DFT results

- gaseous BHF2, name: difluoroborane: CCSD(T)//ωB97X-D3(BJ) (remark: not checked against measurements; DFT may falsely share the charge between the ion's pieces) adiabatic ionization energy (the cation is much stretched) 13.02 eV
- uncovered W(110) compared with a SiOCH surrogate, methylated amorphous SiO<sub>2</sub> carrying 2.8 Si-bound CH<sub>3</sub> and 1.4 OH per nm², initial uptake of tetrakis(dimethylamido)hafnium after the inhibitor butanal (100 Pa; a layer with a one-molecule gap in each cell wherever it stays), precursor at 10 Pa: transition-state theory on optB88-vdW//r2SCAN+rVV10 (no better than guessing on published processes) (remark: r2SCAN+rVV10 missed its lab check on sticking probabilities; first steps on ideal surfaces, not a film's selectivity; one patch of a glass that a learned potential made; the limits are for a further step that takes 1 s or no time; the slab may have a lower form; this approach missed its lab check on selectivity; uptake on SiOCH may be too high; uptake on W(110) may be too high) log10 uptake-rate ratio, W(110) over SiOCH, at 150 °C (lower bound) -5.0, log10 uptake-rate ratio, W(110) over SiOCH, at 250 °C (lower bound) -6.1, log10 uptake-rate ratio, W(110) over SiOCH, at 350 °C (lower bound) -6.8, log10(uptake rate on W(110) / uptake rate on SiOCH) at 150 °C, upper limit -2.7, log10(uptake rate on W(110) / uptake rate on SiOCH) at 250 °C, upper limit -4.3, log10(uptake rate on W(110) / uptake rate on SiOCH) at 350 °C, upper limit -5.3
- bare TiN(100) surface, reaction MoCl5 → MoCl4* + Cl* at a full inhibitor layer of acetylacetone (enol) (bound by Hacac → C5H7O2* + ½ H2; 3.4 per nm²), less one molecule per cell,, 1.78 nm² cell, gas at 10 Pa: transition-state theory on r2SCAN+rVV10 (remark: not checked against measurements; an unconfirmed saddle; with estimated vibrations) Arrhenius activation energy for reaction from the adsorbed state (400 °C) 0.45 eV, log10 of the attempt frequency for reaction from the adsorbed state in s⁻¹ at 400 °C 13.2, lg(k/s⁻¹) for the reaction starting from the adsorbed state, 400 °C 9.8, log10 of the back-reaction rate constant in s⁻¹ at 400 °C -1.6, log10 of the probability of reaction per gas-surface collision at 400 °C 0.0
- C<sub>6</sub>H<sub>6</sub>* → cyclo[CCHCHCHCHCH]* + H* on the Rh(111) surface: r2SCAN+rVV10//rev-vdW-DF2 (remark: not checked against measurements; the slab's lower magnetic state isn't used) reaction energy relative to isolated adsorbed species, without coadsorbate interactions 0.56 eV
- Al-W co-doped m-Hf<sub>0.5</sub>Zr<sub>0.5</sub>O<sub>2</sub> (P21/c), 6.25 cat% Al and 3.12 cat% W, stress-free, one quasi-random Zr15Hf14Al2WO64 cell: HSE (remark: not checked against measurements) calculated band-gap energy (counting any defect levels) 4.06 eV
- reaction of adsorbed Pt(CH<sub>3</sub>)<sub>2</sub> with adsorbed H to give adsorbed Pt(CH<sub>3</sub>) and CH<sub>4</sub> on silicon-terminated PtSi(011) (lattice constants b < a < c): RPBE//rev-vdW-DF2 (remark: a pose with a barely broken bond is lower; a much lower path may exist) reaction barrier referenced to the separately adsorbed reactants 1.34 eV
- NiLaSi<sub>2</sub> [Cmcm], r2SCAN structure, axes c < a < b: r2SCAN + spin-orbit coupling ballistic conductance per unit area across the (111) plane 0.529 ×10¹⁵ S/m²
- bixbyite indium oxide [Ia-3], iridium incorporated on the indium sublattice, in its lowest form at each charge: DD-r2SCAN (remark: not checked against measurements) defect relaxation volume in charge state +2 at E<sub>F</sub> = E<sub>VBM</sub> -3.2 Å^3, relaxation volume ΔV<sub>rel</sub> of the +2 charge state, Fermi energy at the conduction band edge 8.2 Å^3